InGa4P5 (I-4m2) by DFT (r2SCAN) -> frequency of the lowest Γ-point optical mode (negative values denote imaginary frequencies) 65.86 cm^-1, mean phonon thermal conductivity κ_ph at a temperature of 300 K 47.37 W m-1 K-1, κ_ph(300 K) perpendicular to the c axis 55.53 W m-1 K-1, lattice thermal conductivity (κ_xx + κ_yy + κ_zz)/3 at room temperature with one isotope per element 49.91 W m-1 K-1
Mg-Y-Hf compound Mg₃Y₂Hf (P4/mmm) by DFT (r2SCAN) -> intrinsic resistivity at 300 K 77.5 μΩ·cm
Sr4Po3S (Pm-3m) by MGGAC -> calculated energy band gap 2.52 eV
strontium cadmium zinc silicide SrCdZnSi₂ (I4̄m2) by OFR2 -> density of states within about 0.2 eV of the Fermi energy 0.177 states/eV per atom
niobium tungsten molybdenum selenide NbWMo₂Se₈ (Pmm2) by GFN1-xTB (tight binding) (remark: without LO-TO splitting) -> highest-frequency Γ mode without LO–TO splitting 297 cm^-1
Sc₂As₂STe₅ (R3m) by r²SCAN+rVV10 (remark: doubtful) -> CBM effective mass 0.99 m_e
vanadium gallium oxide VGaO₃ (R3̄) by hybrid DFT (HSE06) -> calculated energy band gap 2.52 eV
yttrium silver tin sulfide YAgSn₂S₄ (P2/m) by PET-OMat-S (machine-learned potential) -> bulk elastic modulus 59 GPa
Pd-Au-Ag-In compound PdAu₂AgIn (P3m1), at the lattice parameters of CoAu₂AgIn by DFT (r2SCAN) -> frequency of the lowest Γ-point optical mode (negative values denote imaginary frequencies) 68.72 cm^-1
KClF6 (R-3) by hybrid DFT (HSE06) -> calculated energy band gap 4.45 eV
TaAuAg (P4/nmm) by DFT (r2SCAN) -> calculated energy band gap 0.00 eV
Ru-Ti-Al compound Ru₃TiAl₂ (P3̄m1) by PET-OMAD-S (machine-learned potential) -> volume 13.5 Å^3/atom
Ca3Cd2As4 (C2/m), on the lattice of Ca3Cd2P4 by DFT (r2SCAN) -> mean nearest-neighbour distance 2.704 Å, mean radius of the first coordination shell around the arsenic site 2.805 Å
hafnium niobium carbide HfNbC (Fmmm) by r²SCAN-L -> volume 13.8 Å^3/atom
Ti₃C₂N (P3̄m1), +2.4% axial strain in the [11̄00] direction by DFT (r2SCAN) -> density of states within about 0.2 eV of the Fermi energy 0.225 states/eV per atom, strain energy 8.609 meV atom⁻¹, uniaxial stress (tension positive) 11.49 GPa
rock-salt indium(III) nitride (Fm3̄m), +1% axial strain in the [111] direction by TM -> density of states within about 0.2 eV of the Fermi energy 0.022 states/eV per atom, strain energy 1.007 meV atom⁻¹, uniaxial stress (tension positive) 2.798 GPa